First-principles data

Ba2CaYTe4 (No. 10) | r2SCAN+rVV10 | reflectivity at 450 nm: 25 % | reflectivity at 550 nm: 17 % | reflectivity at 633 nm: 14 % | reflectivity at 650 nm: 13 %
VAl28 (No. 217) | r²SCAN | volume dependence of the magnetic moment, ∂ln m/∂ln V: 1.60 | bulk modulus B: 86.6 GPa
Ag2Au9Ga (P4/mmm) | r²SCAN | average QTAIM charge of Ag: 0.29 e | average QTAIM charge of Au: -0.15 e | average QTAIM charge of Ga: 0.73 e
C3H9B3Cl9N3Si3 (No. 161) | r2SCAN+rVV10 shifted to the HSE06 gap | long-wavelength refractive index: 1.66 | electronic dielectric constant: 2.77 | refractive index at a wavelength of 589 nm: 1.68 | optical birefringence (λ → ∞): 0.080 | birefringence at 589 nm: 0.085 | Abbe value: 49